Task: estimate the r²SCAN+rVV10 result for AlSCl in P21/c.
Answer: E_f -1.51 eV atom⁻¹

Q: What does r²SCAN give for Ni3RuAl4 in Im-3m?
A: The E_f is -0.71 eV atom⁻¹.